Calculated properties

Formula  Space group  System  Functional  Remark  Result
NiSi(010) (clean surface, Pnma indexing, b = shortest axis)  -  F atom (bonded to C; one of 3 alike) of intact adsorbed CF3, coverage 0.89 per nm²  r2SCAN on r2SCAN+rVV10 geometries  the thin slab distorts; the surface is metastable, as it has a lower form; at best metastable, as a reacted form is lower  ground-state Bader charge of F -0.68 e; Bader charge on core-ionised F, counting the hole's positive charge 0.03 e; increase in the adsorbate's Bader electron population with the core hole (an overestimate of the charge transfer) 0.30; spread of initial-state F 1s binding-energy shifts over like sites (maximum minus minimum) 0.08 eV
wurtzite GaN with Mg on 12.5% of the cation sites and Sn on 12.5% of the cation sites  -  stress-free, one quasi-random Ga36Mg6Sn6N48 cell  r2SCAN meta-GGA  not checked against measurements  k_t² 2.8 %
cubic Pd  No. 225  P at a vacancy trap site, vacancies in equilibrium, under 1 bar each of PH3 and H2, if no compound forms  PBEsol on rescaled r2SCAN geometries  not checked against measurements; run without spin, though r2SCAN would give the crystal moments; beyond the dilute limit, so only a formal value  log₁₀ solubility of P (P/host atomic ratio) at 100 °C 19.9; log₁₀ solubility of P (P/host atomic ratio) at 400 °C 12.1; log₁₀ solubility of P (P/host atomic ratio) at 800 °C 8.6
hafnium oxide HfO2  -  recoil event initiated on the oxygen sublattice, monoclinic baddeleyite structure, axes a < b < c, β = 99°, bonded to 4 Hf, 192-atom cell at 0 K, kicked along [1 0.58 -0.25], 31° from pointing at a bonded neighbour, on a line that passes 1.0 Å from the O atom 2.8 Å ahead, one trajectory after a recoil of 35.7 eV  HSE06 on r2SCAN geometries  not checked against measurements  maximum potential energy along the trajectory relative to the perfect crystal 26.30 eV